Simulation summary

Sb3AlP4 in No. 25; MACE-MPA-0 (machine-learned potential); formation energy: 0.0 eV/atom
MnP-type PdGe in Pnma; MACE-MPA-0 (machine-learned potential); formation energy: -0.5 eV/atom
NaAlS2 in No. 156; DFT (PBEsol) (remark: doubtful: it includes the strain energy of another functional's geometry); formation energy: -1.0 eV/atom
PdNiGe2 in No. 31; DFT (PBEsol); formation energy: -0.4 eV/atom